formula; symmetry; functional; remark; enthalpy of formation [eV atom⁻¹]
Ba2CaF6; Immm; hybrid DFT (HSE06); -; -4.02
tetragonal FePt4; I4/m; MACE-MPA-0 (machine-learned potential); -; -0.16
rhombohedral Ba2AuN; R3m; hybrid DFT (HSE06); -; -0.51
triclinic CsPbSe3; P-1; DFT (LDA); doubtful: it includes the strain energy of another functional's geometry; -0.49
cubic Hf3VN4; Pm-3m; RPA@PBEsol; "not the ground state; doubtful: it includes the strain energy of another functional's geometry"; -1.55
rhombohedral CsRb2Au3As2; R-3m; DFT (r2SCAN); -; -0.61
monoclinic SnReS3Se; C2/m; BEEF-vdW; -; -0.19
Al4SnSiSe2; I-4; rSCAN; -; -0.34